DFT results

## trigonal Ga₅AlP₅As (P3m1, no. 156), substitutional Si on the P site (Si_P) (site 1 of 5), 1 in 15
PET-OMAD-S (machine-learned potential) results
substitution energy: 1.5 eV

## trigonal NbVC (P3m1, no. 156), substitutional P on the C site (P_C) (next to 6 V), 1 in 12
r²SCAN+SOC results
substitution energy: 0.9 eV

## Si11C3 (Cm), Sn substituting for Si (site 7 of 11), 1 in 33
r²SCAN+SOC results
remark: doubtful: it includes the strain energy of another functional's geometry
substitution energy: 1.6 eV

## orthorhombic Nb₃GaC (Cmcm, no. 63), substitutional Ti on the Nb site (Ti_Nb) (14-fold site), 1 in 18
optPBE-vdW results
remark: doubtful: it includes the strain energy of another functional's geometry
substitution energy: -0.3 eV

## rhombohedral Ru₂FeAl (R-3m, no. 166), substitutional Au on the Ru site (Au_Ru), 1 in 16
PET-OMat-S (machine-learned potential) results
substitution energy: 0.4 eV

## Sr2Cu3InSn4 (P-4m2), Zn substituting for Cu (5-fold site), 1 in 12
r²SCAN results
substitution energy: 0.0 eV

## Cd2HgS2Se (Imm2), Cl substituting for Se, 1 in 5
LDA results
remark: doubtful: it includes the strain energy of another functional's geometry
substitution energy: -0.1 eV

## tetragonal Zr₃RuRh₂ (P4/mmm, no. 123), substitutional Pd on the Ru site (Pd_Ru), 1 in 4
HSE06 results
substitution energy: 0.5 eV

## hexagonal MoTe₂, substitutional P on the Mo site (P_Mo), 1 in 8
LDA results
remark: doubtful: it includes the strain energy of another functional's geometry
substitution energy: 2.7 eV

## trigonal ordered Rb₀.₅Na₀.₅PbAs (P3m1, no. 156), substitutional Sb on the Pb site (Sb_Pb) (site 2 of 2), 1 in 8
r²SCAN results
remark: doubtful
substitution energy: 0.6 eV

## FeZnSn2O6 (R3), Co substituting for Fe, 1 in 4
GGA-PBEsol results
substitution energy: 0.5 eV

## monoclinic ZrPS (C2/m, no. 12), substitutional Te on the S site (Te_S), 1 in 10
HSE06 results
remark: doubtful: it includes the strain energy of another functional's geometry
substitution energy: 2.0 eV

## cubic TiIr₇ (Fm-3m, no. 225), substitutional Ni on the Ir site (Ni_Ir) (next to 10 Ir and 2 Ti), 1 in 28
PET-OMat-S (machine-learned potential) results
substitution energy: 0.3 eV

## Ti4CrCN4 (R3m), Hf substituting for Ti (site 2 of 4), 1 in 16
r²SCAN+rVV10 results
remark: doubtful: it includes the strain energy of another functional's geometry
substitution energy: 0.4 eV

## MgZn5Se4Te2 (P31m), Sb substituting for Se (site 1 of 2), 1 in 12
MACE-MPA-0 (machine-learned potential) results
substitution energy: 2.1 eV

## hexagonal Ti₆ZnBi (P-6m2, no. 187), substitutional Ag on the Bi site (Ag_Bi), 1 in 6
PET-OMat-S (machine-learned potential) results
substitution energy: 0.7 eV

## orthorhombic Cu₂ZnSiSe₄ (Pmn2₁, no. 31), substitutional Au on the Cu site (Au_Cu), 1 in 8
mBEEF results
remark: doubtful: it includes the strain energy of another functional's geometry
substitution energy: 0.7 eV

## Na2TlSbI6 (R3), Mg substituting for Na (site 1 of 2), 1 in 8
GGA-PBEsol results
substitution energy: 1.1 eV

## La2PdSi3 (P6/mmm), As substituting for Si, 1 in 12
r²SCAN results
substitution energy: -0.4 eV

## stannite-type Cu₂CdSnS₄, substitutional Pt on the Sn site (Pt_Sn), 1 in 5
r²SCAN results
substitution energy: 1.8 eV

## trigonal TaWGe (P31m, no. 157), substitutional Hf on the Ta site (Hf_Ta), 1 in 9
rev-vdW-DF2 results
remark: doubtful: it includes the strain energy of another functional's geometry
substitution energy: -0.7 eV

## monoclinic Sc₅HfN₆ (C2/m, no. 12), substitutional Mo on the Sc site (Mo_Sc) (site 1 of 3), 1 in 15
PET-OMat-S (machine-learned potential) results
substitution energy: 3.2 eV

## orthorhombic Y₅AgZn₂ (Fmmm, no. 69), substitutional Cd on the Zn site (Cd_Zn), 1 in 8
GGA-PBEsol results
substitution energy: 0.2 eV

## ScSbSeTe₂, substitutional As on the Se site (As_Se) in a sheet, 1 in 4
r²SCAN results
substitution energy: 1.9 eV